Simulation summary

According to r2SCAN, an O atom (bonded to 1 In and 3 Ga at 1.88 to 2.40 Å) in amorphous indium gallium zinc oxide with an atomic ratio of In:Ga:Zn = 2:3:1 (no defects, quench #3) (remark: such values missed their lab check; a learned potential made the glass) has a ¹⁷O quadrupolar coupling constant C_Q of 3.25 MHz and an electric field gradient asymmetry parameter of 0.57.